Formula & Symmetry & Theory & K$_0$ [GPa] \\
\hline
Y$_3$Mg$_3$CuSi$_2$ & P-62m & r2SCAN & 74 \\